Calculated properties

gaseous SiCpCl3, name: trichloro(cyclopentadienyl)silane by G0W0@ωB97X-D3(BJ)//ωB97X-D3(BJ) (remark: not checked against measurements) -> binding energy of occupied level 16, counted from the highest, with levels of like energy grouped 22.8 eV, binding energy of occupied level 17, counted from the highest, with levels of like energy grouped 22.9 eV, binding energy of occupied level 18, counted from the highest, with levels of like energy grouped 25.3 eV, binding energy of occupied level 19, counted from the highest, with levels of like energy grouped 26.3 eV, binding energy of occupied level 20, counted from the highest, with levels of like energy grouped 27.1 eV
gaseous C6HF5, name: pentafluorobenzene by G0W0@ωB97X-D3(BJ)//ωB97X-D3(BJ) (remark: not checked against measurements) -> binding energy of occupied level 16, counted from the highest, with levels of like energy grouped 20.3 eV, binding energy of occupied level 17, counted from the highest, with levels of like energy grouped 22.1 eV, binding energy of occupied level 18, counted from the highest, with levels of like energy grouped 22.3 eV, binding energy of occupied level 19, counted from the highest, with levels of like energy grouped 25.1 eV, binding energy of occupied level 20, counted from the highest, with levels of like energy grouped 28.3 eV, binding energy of occupied level 21, counted from the highest, with levels of like energy grouped 38.9 eV